Calculated properties

ThTlInF6 in P-6, biaxial ε_∥ = -1.5%, (0001) plane by HSE06 -> computed band gap 3.40 eV
TiRhCu in C2/c by PBEsol -> density of states within about 0.2 eV of the Fermi level 0.496 states/eV per atom, shear modulus (Hill average) 46.03 GPa, Young's modulus (Hill average) 128.0 GPa, Poisson's ratio (Hill average) 0.390, longitudinal speed of sound in a polycrystal 5.406 km/s, transverse speed of sound in a polycrystal 2.297 km/s
MnCo2Ge in Fm-3m, -3% biaxial strain in the (001) plane by PBEsol -> volume 11.0 Å³/atom
V4Te7Se in P3m1 by HSE06+D3(BJ) -> volume 23.0 Å³/atom
Li2AgAuZrS4 in I222 by PET-OMAD-S+D3(BJ) (machine-learned potential) -> volume 19.6 Å³/atom
Ba2Zn in I4/mcm by PET-MAD-S 1.6 (machine-learned potential) (remark: without LO-TO splitting) -> top optical phonon 91 cm-1
Cd2SiS4 in I-42m, uniaxial strain ε = +1% along [100] by LDA -> energy relative to the unstrained cell 0.168 meV/atom, uniaxial stress, positive in tension 0.302 GPa
ordered Sn0.2Ge0.8 in Imma by GFN1-xTB (tight binding) -> lowest optical phonon at the zone centre (negative if imaginary) 33.82 cm⁻¹